First-principles data

With r²SCAN+rVV10 shifted to the HSE06 gap, we obtain for Tl2Rb3I5 (C2/m) an onset of direct absorption at 1 per μm of 3.83 eV, a calculated onset above band gap of 0.02 eV, an onset of direct absorption at 10 per μm of 4.30 eV, a direct absorption at 589 nm of 0.00 per μm and an efficiency of an ideal solar cell 0.5 μm thick by direct absorption of 0.2 %. Calculations on BaB2F8 (C2/m) with r²SCAN shifted to the HSE06 gap yield an onset of direct absorption at 1 per μm of 10.96 eV, a calculated onset above band gap of 0.34 eV, an onset of direct absorption at 10 per μm of 11.48 eV, a direct absorption at 589 nm of 0.00 per μm and an efficiency of an ideal solar cell 0.5 μm thick by direct absorption of 0.0 %. Calculations on CsAlBP2O8(OH) (P21/c) with r²SCAN shifted to the HSE06 gap yield an onset of direct absorption at 1 per μm of 8.05 eV, a calculated onset above band gap of 0.85 eV, an onset of direct absorption at 10 per μm of 9.44 eV, a direct absorption at 589 nm of 0.00 per μm and an efficiency of an ideal solar cell 0.5 μm thick by direct absorption of 0.0 %. With r²SCAN shifted to the HSE06 gap, we obtain for Li5PuSe4 (Immm) an onset of direct absorption at 1 per μm of 3.37 eV, a calculated onset above band gap of 0.53 eV, an onset of direct absorption at 10 per μm of 4.04 eV, a direct absorption at 589 nm of 0.00 per μm and an efficiency of an ideal solar cell 0.5 μm thick by direct absorption of 2.5 %.